## reaction MoO2(acac)2* → MoO2(CH3C(O)CHC(CH2)O)(acac)* + H* on Mo(321) precovered with 1.2 acac per nm², 1.67 nm² cell, acac: acetylacetonate
optB88-vdW//rev-vdW-DF2 results
remark: the same calculation in rev-vdW-DF2 missed its lab check on clean surfaces' barriers
energy barrier for the surface reaction from the adsorbed initial state: 0.55 eV
saddle-point energy with respect to the gaseous reactant: -5.56 eV

## the aqueous cleavage of the Al-N bond of Al(OH)2(H2O)-NHAl(OH)2(H2O) (a cluster model of AlN) by H2SO4, 3 further explicit waters, etchant at 1 mol/L, its parts already together, a path on which the metal first binds the new group
ωB97M-V/SMD//B3LYP-D4 results
remark: this method missed its lab check; includes the metal's uptake of water; the metal may hold too few waters; forms with a further bridge, which can be much lower, were left out
ΔG of the reactant complex vs. separated reactants (25 °C): -79.2 kJ/mol
G_rel of the 1st TS (forming Al–O bond, 25 °C, zero at separated reactants): -40.5 kJ/mol
free energy of the second transition state (Al–N bond breaking and hydrogen transfer) with respect to the isolated reactants at 25 °C: -21.8 kJ/mol
Gibbs free energy of the product complex relative to the separated reactants at 25 °C: -129.7 kJ/mol

## bare GaN(10-10), ordered monolayer of the thiol C2H6S (R-SH → RS* + H*, R = ethyl, H* on a surface anion), 2.43 molecules per nm², 2 per cell
rev-vdW-DF2 results
remark: not checked against measurements
SAM formation energy per molecule vs the unfunctionalized surface and gas-phase precursor (negative if exothermic): -2.81 eV
ΔE_rxn per unit area (vs uncoated surface + gas, negative if exothermic): -6.8 eV/nm²

## (0001) face of bare ruthenium, ordered monolayer of the phosphonic acid C7H9O3P (R-PO(OH)2 → RPO3H* + ½ H2, R = benzyl), molecular coverage 3.97 nm⁻², 2 per periodic cell
BEEF-vdW on rev-vdW-DF2 geometries results
remark: not checked against measurements
SAM formation energy per molecule vs the unfunctionalized surface and gas-phase precursor (negative if exothermic): -1.66 eV
substrate work function before coating: 5.24 eV

## 4H-SiC in P63mc, Tc on Si's site, 4H polytype, charge +1, spin 1, on the quasi-cubic site of Si, about C3v symmetry
r²SCAN on HSE06 geometries results
net spin magnetization summed over all C sites: 0.22 electrons
net spin magnetization summed over all Si sites: 0.28 electrons
net spin magnetization summed over all Tc sites: 1.50 electrons

## amorphous SiO2 with a surface OH density of 4.1 nm⁻², B atom (in BHO; bonded to O, and to 2 O of the surface) of the adsorbed product of the step O-H* + O-B(OH)2* → (O)2B(OH)* + H2O (earlier: BCl3 binds at O-H and loses Cl as HCl, then H2O replaces the grafted group's Cl with OH, releasing HCl (twice)), areal coverage of 0.69 per square nanometer
r²SCAN ΔSCF on r²SCAN+rVV10 geometries results
remark: not checked against measurements; one small patch, and a learned potential made the glass; the surface is metastable, as it has a lower form; the product may have lower forms
B 1s BE shift from B with 3 bonded Cl neighbors in BCl3 vapor: -0.79 eV
ΔBE_initial(B 1s) vs. B bonded to 3 Cl in BCl3(g): -1.09 eV
screening term in ΔE_B(B 1s) relative to B bound to 3 Cl in BCl3(g): 0.30 eV

## aqueous-phase HF attack that cleaves the Hf–O bond of the Hf-silicate model cluster Hf(OH)3-OSi(OH)3, 3 additional explicit H₂O, etchant at 1 mol L⁻¹, path starting with binding of the new group at the metal center
LC-ωPBE-D3(BJ)/SMD//B3LYP-D4 results
remark: this method missed its lab check; includes the metal's uptake of water; the metal may hold too few waters; forms with a further bridge, which can be much lower, were left out
G_rel of the 1st TS (forming Hf–F bond, 25 °C, zero at separated reactants): -15.7 kJ/mol
free energy at 25 °C of the third activated complex (cleavage of the Hf-O bond) with the separated reactants taken as zero: -24.4 kJ/mol

## amorphous In-Ga-Zn-O (In:Ga:Zn = 2:3:1), O atom (bonded to 2 In, 1 Ga and 1 Zn; 3.61 Å from the defect) at an O vacancy with one H 4.2 Å away (charge -1; as H on metal; the missing O was bonded to 2 In and 2 Ga; the metals nearest to the vacant site are In at 1.6 Å, Zn at 1.8 Å, Ga at 1.9 Å, Ga at 3.1 Å and Ga at 3.6 Å)
r2SCAN results
remark: such values missed their lab check; a learned potential made the glass; it may ionize in a larger cell; metals trap two of the electrons, and in HSE06 such forms are almost never as stable as charge +1
¹⁷O quadrupole coupling constant (C_Q): -3.31 MHz
EFG asymmetry parameter η: 0.71

## hexagonal La2O3, silicon–vacancy complex (Si_La–V_O), charge +2, spin 1/2, on the O site with 6 La at a mean 2.73 Å, about Cs symmetry, nucleus: La with 7 O at 2.38 to 2.75 Å, 6.13 Å from the atom with the most spin
r²SCAN on HSE06 geometries results
Voronoi spin population of the atom: 0.001 electrons

## amorphous In-Ga-Zn-O (In:Ga:Zn = 4:1:1), O atom (neighbours In at 2.03 Å (which has 4 O), Zn at 2.07 Å (5 O), In at 2.08 Å (5 O); 2.81 Å from the defect) at an O vacancy (charge 0; the missing O was bonded to 4 In; nearest metals In at 2.0 Å, In at 2.1 Å, In at 2.5 Å, In at 2.7 Å and Ga at 3.4 Å)
r²SCAN ΔSCF results
remark: not checked against measurements; a learned potential made the glass
O 1s XPS binding energy shift vs. the mean over O atoms in the defect-free film: 0.13 eV

## m-HfO2, aluminum–vacancy complex (Al_Hf–V_O), O site with Hf coordination number 3 and average bond distance 2.08 Å, supercell moment 1 μB for charge +2, 0 μB for charge +1, metastable atomic arrangement for charge +1
HSE06 results
ε(+2/+1) − E_v: 0.59 eV
E_c − ε(+2/+1): 5.13 eV

## SiH4* → SiH3* + H* on Co/Si-terminated CoSi(100) with 0.6 iPr-dad per nm², 1.56 nm² cell, iPr-dad: 1,4-diisopropyl-1,4-diazabutadiene
optB88-vdW//rev-vdW-DF2 results
remark: the same calculation in rev-vdW-DF2 missed its lab check on clean surfaces' barriers; the saddle has no imaginary mode on a rigid slab; the saddle is mainly another motion than the bond's breaking
reverse activation barrier from the separately adsorbed products: 0.55 eV
saddle-point energy with respect to the gaseous reactant: -1.01 eV

## m-Hf0.5Zr0.5O2 (001) slab in vacuum (P21/c, 6 cation layers), Hf and Zr in alternate planes, 2×1 cell, bare, doped with 1 La for Hf and 1 F for O per 53 Å² cell, dopants in the second cation layer at the face with the lower vacuum level before doping
r²SCAN on r²SCAN+rVV10 geometries results
remark: not checked against measurements
energy of solution of La from hexagonal La2O3 and HF, releasing monoclinic HfO2 and H2O: -0.814 eV per La
ΔE_vac(doped) − ΔE_vac(undoped), both taken as the originally higher-E_vac face minus the originally lower one: -0.59 eV

## monoclinic ZrO2 in P21/c, Ga on Zr's site next to N on O's site, charge +4, at a 3-fold site of O, C1 symmetry, local vibrational mode: the 3rd highest of 3
r2SCAN results
remark: its lab check passed, but had no case like this; the structure may be metastable in r2SCAN; may lie within the host's longitudinal optical band
harmonic wavenumber ν̃: 840 cm⁻¹
harmonic frequency ω with nitrogen-15 substituted for the defect's nitrogen-14 atom: 834 cm⁻¹

## Ta54N36O10 in amorphous form, melt-and-quench method
PBEsol results
remark: a learned potential made the glass
typical distance from each O atom to its closest O neighbor: 2.62 Å
typical O-to-nearest-N distance: 2.67 Å
typical O-to-nearest-Ta distance: 2.02 Å
typical distance from each N atom to its closest N neighbor: 2.74 Å
typical N-to-nearest-Ta distance: 2.04 Å
typical distance from each Ta atom to its closest Ta neighbor: 2.81 Å

## amorphous oxide of Ga and Zn in the atomic ratio 5:1, O atom (neighbours Ga at 1.80 Å (which has 4 O), Ga at 1.86 Å (4 O), Zn at 1.99 Å (4 O)), pristine structure from quench run 3, 1 eV line broadening, absolute energy scale set by the measured peak of ZnO
r²SCAN with a full core hole results
remark: such values missed their lab check; a learned potential made the glass
oxygen K-edge photoabsorption onset (defined by σ reaching 0.25 Mb): 532.51 eV
spectral centroid E_c of the oxygen K-edge absorption in the range 528 to 548 eV: 538.75 eV
X-ray absorption peak energy E_p (O K edge, 1st of 2 peaks): 534.3 eV
energy position of oxygen K-edge XANES peak 2 of 2: 535.6 eV